Calculated properties

wurtzite-derived Mg2SbN3 (Cmc21) by HSE06 hybrid DFT => directional harmonic mean hole mass ⟨1/mh*⟩⁻¹ 0.571 mₑ
Hf2TiN (Cmmm) by r2SCAN meta-GGA => calculated E_gap 0.00 eV